DFT results

crystal	symmetry	functional	remark	result
(11-20)-oriented HfMgO₃ surface	R3c, No. 161	band alignment in G0W0 (on r2SCAN's bands)	about 0.4 eV less on a face of like energy	G0W0 ionization potential of the most stable surface 9.06 eV; G0W0 electron affinity of the most stable surface 1.34 eV
CaCs₂F₄	I4/mmm, No. 139	an optimally tuned hybrid (PBE-based)	-	optimally tuned α_SR 42.7 %; position variance ⟨r²⟩ − ⟨r⟩² of the tuning Wannier function 1.33 Å²
(1 0 0)-oriented UCd₂O₅ surface	C2/c, No. 15	DFT-r2SCAN	-	IP 6.35 eV
GeSiO₄	Cmcm, No. 63	DFT-HSE06	-	calculated direct band gap 4.66 eV; bandgap calculated with spin–orbit coupling (SOC) 4.49 eV; density ρ 4.51 g/cm³; energy relative to competing phases 182 meV per atom